Simulation summary

Calculations on In$_{4}$TeSe$_{2}$S in Cm with r²SCAN+D3(BJ) yield a cell volume per atom of 30.5 Å³/atom.
With HSE06, we obtain for K2SrSnTe4 in I-42m a theoretical smallest valence-to-conduction band gap at the same k-point of 1.737 eV.
Calculations on GaIn$_{3}$N$_{2}$As$_{2}$ in Cm (-0.5% biaxial strain in the (010) plane) with PET-MAD-S 1.6+D3(BJ) (machine-learned potential) yield an elastic strain energy of 0.515 meV atom⁻¹ and a mean in-plane stress (negative in compression) of -0.859 GPa.
With PBEsol+SOC, we obtain for CuAu-I ordered InGaAs2 in P-4m2 a theoretical bandgap energy of 0.00 eV. Experiment gives Ga0.5In0.5As (alloy, F-43m) a band gap of 0.72 eV (polycrystal, 300 K, direct, n = 5e16 to 2.5e18 cm-3, photoconductivity).
With r2SCAN, we obtain for InV$_{2}$N in P6$_{3}$/mmc an electron-phonon resistivity at 300 K of 50.7 micro-ohm cm.
With r2SCAN, we obtain for TaAu2 in I4/mmm (on the lattice of HfAu2) a DOS near E$_{F}$ (about ±0.2 eV) of 0.783 states/eV per atom, a mean Fermi speed of 3.793 10⁵ m/s, an orientationally averaged unscreened plasma frequency of 4.360 eV, an in-plane Drude plasma frequency of 4.422 eV, a bare c-axis plasma frequency ω$_{p}$,c of 4.235 eV and a product of resistivity and electron mean free path, averaged over directions of 11.29 10⁻¹⁶ Ω m².
Calculations on BaIrRh in Imma with WC yield a DOS near E$_{F}$ (about ±0.2 eV) of 1.205 states/eV per atom.
With r²SCAN+D3(BJ), we obtain for TiTe$_{3}$ in P2$_{1}$/m a nearest-neighbor distance averaged over Te atoms of 2.805 angstrom.
With PBEsol, we obtain for ordered EuSe$_{0.25}$Te$_{0.75}$ in R$\bar{3}$m a cell volume per atom of 31.0 Å³/atom.
Calculations on ordered GeS$_{0.5}$Te$_{1.5}$ in Cm (on the lattice of Si2STe3) with HISS yield a theoretical smallest valence-to-conduction band gap at the same k-point of 0.966 eV.
Calculations on Al5As4Sb in R3m with revTPSS (remark: doubtful: it includes the strain energy of another functional's geometry) yield a heat of formation of -0.36 eV/atom.
Calculations on NbLaCa$_{2}$O$_{6}$ in R3 (at 16 GPa) with PBEsol yield a cell volume per atom of 12.6 Å³/atom.
Calculations on Ge$_{2}$Sn$_{4}$SiC in Amm2 (+1.6% uniaxial strain along [100]) with r2SCAN yield a cell volume per atom of 25.3 Å³/atom.
Calculations on HfSrO$_{3}$ in Cmcm with HSE06 yield a wavenumber of the lowest-lying optical phonon at the Brillouin zone centre (negative if imaginary) of 59.64 cm^-1.
Calculations on ZrTaC in R3m (on the lattice of TiTaC) with r2SCAN yield a wavenumber of the lowest-lying optical phonon at the Brillouin zone centre (negative if imaginary) of 177.9 cm^-1.
With PET-OMat-S (machine-learned potential), we obtain for CuNiIrBa in R3m (-0.8% biaxial strain in the (0001) plane) (remark: without LO-TO splitting) a highest phonon wavenumber at q = 0 (without LO–TO splitting) of 239 cm^-1.
Calculations on Sn3S2Se4 in P3m1 with r²SCAN+D3(BJ) yield a theoretical bandgap energy of 0.95 eV.
Calculations on InAgMg$_{2}$Te$_{4}$ in I$\bar{4}$2m with PBEsol yield a theoretical bandgap energy of 1.10 eV.
With BLYP+U, we obtain for Ir$_{3}$CoSb$_{4}$S$_{4}$ in R3 a cell volume per atom of 19.9 Å³/atom.
With GFN1-xTB (tight binding), we obtain for B$_{4}$P$_{2}$AsSb in P$\bar{4}$m2 a bulk elastic modulus of 148 GPa.
Calculations on CaAg2O4 in I41/a with r2SCAN yield a cell volume per atom of 12.7 Å³/atom.
Calculations on TiMnTe4 in P-3m1 (+0.75% shear strain between [11-20] and [0001]) with rVV10 yield a theoretical bandgap energy of 0.00 eV.
Calculations on Ni$_{5}$SiAs in P4/mmm (+1% uniaxial strain along [001], other dimensions held) with HSE06 yield a DOS near E$_{F}$ (about ±0.2 eV) of 0.383 states/eV per atom, an elastic strain energy of 0.924 meV atom⁻¹ and a uniaxial stress (tension positive) of 2.563 GPa.
Calculations on Ti2N in P-31m with r2SCAN yield a phonon-induced electrical resistivity parallel to the basal plane at 300 K of 105.8 micro-ohm cm, a phonon-limited electrical resistivity ρ$_{c}$ at 300 K of 103.9 micro-ohm cm, a λ$_{e}$-ph of 0.645 and an electronic MFP λ$_{e}$ (T = 300 K) of 1.968 nm.